Y5Ir4Ag in P4/mmm / r2SCAN / bare intraband plasma frequency ħω_p: 3.89 eV / smallest principal Drude plasma energy ħω_p: 3.59 eV / ħω of the lowest plasmon: 11.12 eV / −ε′/ε″ (633 nm): 1.0 / absorptance averaged over the solar spectrum in the opaque limit: 37 % / daylight transmittance of a 10 nm film: 49 %
Zr$_{2}$VIr$_{3}$ in P6$_{3}$/mmc, #194 / r2SCAN (remark: metallic, and in good metals electrons carry most of the heat) / Pugh ratio (K/G): 2.27 / longitudinal wave speed c$_{L}$: 5.29 km/s / shear sound velocity: 2.79 km/s / average elastic wave velocity v$_{m}$: 3.11 km/s / Debye temperature: 364 K / κ$_{ph}$,min: 0.93 W/(m·K)
CaMgSi in P$\bar{6}$2m, #189 / r2SCAN / formation energy: -0.5 eV atom⁻¹
Ba2UCu2As4 in C2/m / r²SCAN+rVV10 / U-site μ$_{spin}$ magnitude (incl. SOC): 1.51 μB